{"compound": "CaMg2Pd2", "space_group": "I4/mmm, #139", "method": "DFT-r2SCAN", "per-atom electron population of the occupied Pd(4d) states": 9.7, "centroid of the occupied Pd 4d PDOS (EF = 0) [eV]": -3.02}
{"compound": "NbPt2Cu", "space_group": "Pmmn, #59", "method": "DFT-r2SCAN", "Nb 4d PDOS at EF (states/eV/Nb atom)": 0.84, "Pt 5d PDOS at EF (states/eV/Pt atom)": 0.23, "Cu 3d PDOS at EF (states/eV/Cu atom)": 0.11}
{"compound": "Ca2UH8", "space_group": "Immm, #71", "method": "DFT-r2SCAN", "average volume of calcium atoms by Bader partitioning [Å3]": 12.6, "average volume of uranium atoms by Bader partitioning [Å3]": 18.4, "average volume of hydrogen atoms by Bader partitioning [Å3]": 8.3}
{"compound": "MgAu4Zn2Sn", "space_group": "R-3m", "method": "DFT-r2SCAN", "Fermi-level density of states [per eV per atom]": 0.30}